DFT results

compound, symmetry, case, method, remark, result
HZO, P1̄, "Re dopant on a Hf site (Re_Hf), chemically ordered alloy", HSE06, -, highest stable charge 3 e; lowest stable charge -3 e
hexagonal La2O3, P-3m1, Au on La's site, HSE06, a charge may not be stable; a further charge may be stable; the carriers may be the host's own, highest stable charge 4 e
YAl3N4, Cm, "vanadium (V, which isn't a vacancy) on Al's site, an ordered alloy, on the 2a site with 4 N neighbours at a mean 1.95 Å", HSE06, this method missed its lab check, highest stable charge 2 e; lowest stable charge -1 e
ZnMgO₂, Pmc2₁, "Y dopant on a Mg site (Y_Mg), chemically ordered alloy", r²SCAN with HSE06 band edges, a further charge may be stable; this method missed its lab check, highest stable charge 1 e; lowest stable charge 0.00 e
Al₈SbAs₇, F4̄3m, "B dopant on an As site (B_As), atomically ordered alloy, substitution at the 4b Wyckoff site, 4 neighbouring Al atoms, average site–Al distance 2.48 Å", r²SCAN with HSE06 band edges, a further charge may be stable, highest stable charge -1 e; lowest stable charge -2 e
Al₂SbAs, P4̄m2, "S dopant on a Sb site (S_Sb), chemically ordered alloy", HSE06, this method missed its lab check, highest stable charge 1 e; lowest stable charge 0.00 e
Ge4SeS3, P-1, "O on S's site, an ordered alloy, on the 2i site with 3 Ge neighbours at a mean 2.43 Å", DD-RSH-CAM, a charge may not be stable; a further charge may be stable, highest stable charge 0.00 e; lowest stable charge -2 e
AlGa₇As₈, F4̄3m, "interstitial F atom (Fᵢ), chemically ordered alloy", HSE06, a lower state may be missing; this method missed its lab check, highest stable charge 1 e; lowest stable charge -1 e
silicon-I, -, substitutional Pd impurity (Pd_Si), DD-RSH-CAM, -, highest stable charge 1 e
Al₄Sb₃As, P4̄3m, "Si dopant on an Al site (Si_Al), chemically ordered alloy", DD-RSH-CAM, this method missed its lab check, highest stable charge 1 e; lowest stable charge 0.00 e
rhombohedral bismuth telluride, R3̄m, Co dopant on a Bi site (Co_Bi), DD-RSH-CAM, a further charge may be stable; this method missed its lab check, highest stable charge 0.00 e; lowest stable charge -1 e
Al₃InP₄, P4̄3m, "interstitial N atom (Nᵢ), chemically ordered alloy", HSE06, a lower state may be missing; this method missed its lab check, highest stable charge 1 e; lowest stable charge -1 e
Zn₃MgSe₄, P4̄3m, "Ga dopant on a Mg site (Ga_Mg), chemically ordered alloy", DD-RSH-CAM, a lower state may be missing; a charge may not be stable; a further charge may be stable; this method missed its lab check, highest stable charge 1 e; lowest stable charge -1 e
YAG (Y3Al5O12), Ia-3d, Au on Y's site, DD-RSH-CAM, the carriers may be the host's own; a charge may not be stable, highest stable charge 2 e
wurtzite beryllium oxide, P6₃mc, interstitial Pd atom (Pdᵢ), r²SCAN with HSE06 band edges, a further charge may be stable; a lower state may be missing, highest stable charge 4 e; lowest stable charge -4 e
Ga3AlP4, P-43m, "Au on Al's site, an ordered alloy", HSE06, -, highest stable charge 1 e; lowest stable charge -2 e